Compound & System & Theory & Remark & Result \\
\hline
In-Ga-O in the amorphous phase (In:Ga at. ratio 1:5) & O atom (bonded to 3 Ga; 2.88 Å from the defect) at an O vacancy holding two H (charge +2; as one H on metal and a hydroxyl; the missing O was bonded to 3 Ga; nearest metals Ga at 1.8 Å, Ga at 2.1 Å, Ga at 2.1 Å, Ga at 3.1 Å and Ga at 3.6 Å) & HSE06 on r2SCAN geometries & such values missed their lab check; a learned potential made the glass & electric quadrupole coupling constant C_Q of the O-17 nucleus 5.57 MHz \\
amorphous multicomponent oxide with In, Ga and Zn cations in a mole ratio of 1:3:2 & O atom (bonded to 2 Ga and 1 Zn; 3.82 Å from the defect) at an O vacancy (charge 0; the missing O was bonded to 1 In, 2 Ga and 1 Zn; nearest metals In at 1.6 Å, Ga at 2.0 Å, Zn at 2.1 Å, Ga at 2.2 Å and Zn at 3.6 Å) & r2SCAN & such values missed their lab check; a learned potential made the glass & electric quadrupole coupling constant C_Q of the O-17 nucleus 6.07 MHz; η (EFG) 0.52 \\
amorphous multicomponent oxide with In, Ga and Zn cations in a mole ratio of 2:1:3 & O atom (bonded to 3 In and 1 Zn; 3.81 Å from the defect) at an O vacancy holding one H (charge +1; as H on metal; the missing O was bonded to 2 In and 2 Zn; nearest metals Zn at 2.0 Å, In at 2.1 Å, In at 2.4 Å, Zn at 2.5 Å and Zn at 3.5 Å) & LAK on r2SCAN geometries & such values missed their lab check; a learned potential made the glass & electric quadrupole coupling constant C_Q of the O-17 nucleus 2.12 MHz \\
Ga$_2$O$_3$ in the amorphous phase & O atom (bonded to 3 Ga at 1.83 to 1.98 Å) (the lower in coupling of 2 such), quenched structure 8, no defects & r2SCAN with semicore states & such values missed their lab check; a learned potential made the glass & electric quadrupole coupling constant C_Q of the O-17 nucleus 4.30 MHz \\
In-Ga-O in the amorphous phase (In:Ga at. ratio 2:1) & O atom (bonded to 2 In and 1 Ga; 3.09 Å from the defect) at interstitial H (charge -1; as H on metal; nearest metals In at 1.8 Å, In at 2.0 Å, In at 3.0 Å, In at 3.4 Å and Ga at 3.5 Å) & LAK on r2SCAN geometries & such values missed their lab check; a learned potential made the glass; usually not the lowest form at this charge; includes a lasting rearrangement of the glass & electric quadrupole coupling constant C_Q of the O-17 nucleus 4.95 MHz \\
amorphous multicomponent oxide with In, Ga and Zn cations in a mole ratio of 1:4:1 & O atom (bonded to 2 In and 1 Ga at 1.85 to 2.17 Å), quenched structure 6, no defects & LAK on r2SCAN geometries & such values missed their lab check; a learned potential made the glass & electric quadrupole coupling constant C_Q of the O-17 nucleus 4.74 MHz \\
In-Zn-O in the amorphous phase (In:Zn at. ratio 1:5) & O atom (bonded to 1 In and 3 Zn; 2.99 Å from the defect) at interstitial H (charge +1; as a hydroxyl; nearest metals Zn at 2.3 Å, Zn at 2.3 Å, Zn at 2.6 Å, Zn at 2.6 Å and Zn at 2.7 Å) & r2SCAN & such values missed their lab check; a learned potential made the glass & electric quadrupole coupling constant C_Q of the O-17 nucleus -1.57 MHz; η (EFG) 0.20 \\
In-Zn-O in the amorphous phase (In:Zn at. ratio 5:1) & O atom (bonded to 4 In at 2.13 to 2.30 Å), quenched structure 5, no defects & LAK on r2SCAN geometries & such values missed their lab check; a learned potential made the glass & electric quadrupole coupling constant C_Q of the O-17 nucleus -1.49 MHz \\
amorphous multicomponent oxide with In, Ga and Zn cations in a mole ratio of 2:3:1 & O atom (bonded to 2 In and 2 Ga; 2.70 Å from the defect) at interstitial H (charge -1; as a hydroxyl; nearest metals Ga at 2.4 Å, Ga at 2.5 Å, In at 2.6 Å, Ga at 2.7 Å and In at 2.9 Å) & HSE06 on r2SCAN geometries & such values missed their lab check; a learned potential made the glass; it may ionize in a larger cell; metals trap two of the electrons, and in HSE06 such forms are almost never as stable as charge +1; the sign means little, as η is near 1 & electric quadrupole coupling constant C_Q of the O-17 nucleus 3.25 MHz \\
amorphous In-Ga-Zn oxide (In:Ga:Zn = 1:1:4) & O atom (bonded to 1 In, 2 Ga and 1 Zn; 3.49 Å from the defect) at interstitial H (charge -1; as a hydroxyl; nearest metals Ga at 2.5 Å, Zn at 2.6 Å, Zn at 2.6 Å, Zn at 2.9 Å and Ga at 2.9 Å) & HSE06 on r2SCAN geometries & such values missed their lab check; a learned potential made the glass; it may ionize in a larger cell; metals trap two of the electrons, and in HSE06 such forms are almost never as stable as charge +1 & electric quadrupole coupling constant C_Q of the O-17 nucleus 2.87 MHz \\
In$_2$O$_3$ in the amorphous phase & O atom (bonded to 4 In; 3.78 Å from the defect) at an O vacancy (charge 0; the missing O was bonded to 4 In; nearest metals In at 1.9 Å, In at 2.1 Å, In at 2.3 Å, In at 2.8 Å and In at 3.9 Å) & r2SCAN & such values missed their lab check; a learned potential made the glass; the structure isn't a minimum in HSE06; it may ionize in a larger cell & electric quadrupole coupling constant C_Q of the O-17 nucleus -2.05 MHz; η (EFG) 0.38 \\
Ga-Zn-O in the amorphous phase (Ga:Zn at. ratio 5:1) & O atom (bonded to 2 Ga and 1 Zn; 3.76 Å from the defect) at an O vacancy holding two H (charge +2; as one H on metal and a hydroxyl; the missing O was bonded to 3 Ga; nearest metals Ga at 1.8 Å, Ga at 2.0 Å, Ga at 2.2 Å, Ga at 3.1 Å and Zn at 3.6 Å) & r2SCAN & such values missed their lab check; a learned potential made the glass; the sign means little, as η is near 1 & electric quadrupole coupling constant C_Q of the O-17 nucleus -5.34 MHz; η (EFG) 0.99 \\
amorphous multicomponent oxide with In, Ga and Zn cations in a mole ratio of 3:1:1 & O atom (bonded to 1 In and 2 Ga; 2.94 Å from the defect) at an O vacancy holding one H (charge +1; as H on metal; the missing O was bonded to 2 In, 1 Ga and 1 Zn; nearest metals Ga at 1.8 Å, Zn at 2.3 Å, In at 2.6 Å, In at 2.9 Å and In at 3.1 Å) & HSE06 on r2SCAN geometries & such values missed their lab check; a learned potential made the glass & electric quadrupole coupling constant C_Q of the O-17 nucleus 5.28 MHz \\
In-Ga-O in the amorphous phase (In:Ga at. ratio 3:1) & O atom (bonded to 4 In; 2.79 Å from the defect) at an O vacancy holding one H (charge +1; as H on metal; the missing O was bonded to 3 In and 1 Ga; nearest metals In at 2.0 Å, In at 2.4 Å, Ga at 2.5 Å, In at 2.6 Å and In at 2.8 Å) & LAK on r2SCAN geometries & such values missed their lab check; a learned potential made the glass; includes a lasting rearrangement of the glass & electric quadrupole coupling constant C_Q of the O-17 nucleus -2.36 MHz \\
amorphous multicomponent oxide with In, Ga and Zn cations in a mole ratio of 1:2:1 & O atom (bonded to 1 In, 2 Ga and 1 Zn; 2.67 Å from the defect) at interstitial H (charge -1; as H on metal; nearest metals Ga at 1.6 Å, Zn at 2.1 Å, In at 2.8 Å, Zn at 3.0 Å and Zn at 3.2 Å) & r2SCAN & such values missed their lab check; a learned potential made the glass; usually not the lowest form at this charge & electric quadrupole coupling constant C_Q of the O-17 nucleus 3.11 MHz; η (EFG) 0.84 \\
amorphous multicomponent oxide with In, Ga and Zn cations in a mole ratio of 4:1:1 & O atom (bonded to 2 In and 1 Ga; to 3 In and 1 Ga without the defect; 3.32 Å from the defect) at interstitial H (charge -1; as a hydroxyl; nearest metals Ga at 2.5 Å, Ga at 2.5 Å, In at 2.6 Å, In at 2.7 Å and In at 2.8 Å) & r2SCAN & such values missed their lab check; a learned potential made the glass; the structure isn't a minimum in HSE06; metals trap two of the electrons, and in HSE06 such forms are almost never as stable as charge +1 & electric quadrupole coupling constant C_Q of the O-17 nucleus 4.01 MHz; η (EFG) 0.78 \\
Ga-Zn-O in the amorphous phase (Ga:Zn at. ratio 1:1) & O atom (bonded to 2 Ga and 2 Zn; 2.66 Å from the defect) at an O vacancy with one H 4.0 Å away (charge -1; as H on metal; the missing O was bonded to 2 Ga and 2 Zn; the metals nearest to the vacant site are Ga at 1.3 Å, Zn at 1.8 Å, Zn at 2.1 Å, Zn at 3.2 Å and Zn at 3.4 Å) & r2SCAN & such values missed their lab check; a learned potential made the glass; metals trap two of the electrons & electric quadrupole coupling constant C_Q of the O-17 nucleus 2.74 MHz; η (EFG) 0.68 \\
amorphous multicomponent oxide with In, Ga and Zn cations in a mole ratio of 3:1:2 & O atom (bonded to 1 In, 1 Ga and 1 Zn; 3.91 Å from the defect) at interstitial H (charge -1; as a hydroxyl; nearest metals Ga at 2.3 Å, Zn at 2.6 Å, In at 2.7 Å, Ga at 2.8 Å and In at 2.8 Å) & HSE06 on r2SCAN geometries & such values missed their lab check; a learned potential made the glass; it may ionize in a larger cell; metals trap two of the electrons, and in HSE06 such forms are almost never as stable as charge +1 & electric quadrupole coupling constant C_Q of the O-17 nucleus -3.65 MHz \\
amorphous InGaZnO$_4$ quenched at 3 K/ps & O atom (bonded to 1 In, 1 Ga and 2 Zn at 1.87 to 2.24 Å), quenched structure 6, no defects & LAK on r2SCAN geometries & such values missed their lab check; a learned potential made the glass & electric quadrupole coupling constant C_Q of the O-17 nucleus -2.57 MHz \\
amorphous Ga-Zn oxide (Ga:Zn = 2:1) & O atom (bonded to 1 Ga and 2 Zn at 1.83 to 1.98 Å), defect-free, quenched sample 6 & LAK on r2SCAN geometries & such values missed their lab check; a learned potential made the glass & electric quadrupole coupling constant C_Q of the O-17 nucleus 4.91 MHz \\
amorphous multicomponent oxide with In, Ga and Zn cations in a mole ratio of 5:1:6 & O atom (bonded to 3 In and 1 Zn; 3.89 Å from the defect) at an O vacancy with one H 2.7 Å away (charge -1; as H on metal; the missing O was bonded to 1 In and 3 Zn; the metals nearest to the vacant site are Zn at 1.6 Å, Zn at 1.8 Å, In at 2.0 Å, Zn at 2.2 Å and Zn at 3.1 Å) & r2SCAN & such values missed their lab check; a learned potential made the glass; it may ionize in a larger cell; metals trap two of the electrons, and in HSE06 such forms are almost never as stable as charge +1 & electric quadrupole coupling constant C_Q of the O-17 nucleus -1.71 MHz; η (EFG) 0.35 \\
In-Zn-O in the amorphous phase (In:Zn at. ratio 1:1) & O atom (bonded to 3 In and 1 Zn; 2.97 Å from the defect) at interstitial H (charge +1; as a hydroxyl; nearest metals In at 2.6 Å, In at 2.7 Å, In at 2.7 Å, In at 2.8 Å and In at 2.9 Å) & r2SCAN & such values missed their lab check; a learned potential made the glass & electric quadrupole coupling constant C_Q of the O-17 nucleus 1.89 MHz; η (EFG) 0.64 \\
In-Zn-O in the amorphous phase (In:Zn at. ratio 1:2) & O atom (bonded to 1 In and 3 Zn; 3.16 Å from the defect) at an O vacancy holding one H (charge -1; as H on metal; the missing O was bonded to 4 Zn; nearest metals Zn at 1.6 Å, Zn at 1.6 Å, Zn at 1.8 Å, Zn at 2.1 Å and Zn at 3.3 Å) & HSE06 on r2SCAN geometries & such values missed their lab check; a learned potential made the glass; it may ionize in a larger cell; metals trap two of the electrons, and in HSE06 such forms are almost never as stable as charge +1 & electric quadrupole coupling constant C_Q of the O-17 nucleus -1.59 MHz \\
amorphous In-Zn oxide (In:Zn = 2:1) & O atom (bonded to 4 In; 2.90 Å from the defect) at an O vacancy holding one H (charge +1; as H on metal; the missing O was bonded to 3 In and 1 Zn; nearest metals In at 1.9 Å, In at 2.3 Å, In at 2.3 Å, Zn at 2.7 Å and In at 3.3 Å) & LAK on r2SCAN geometries & such values missed their lab check; a learned potential made the glass & electric quadrupole coupling constant C_Q of the O-17 nucleus 3.07 MHz \\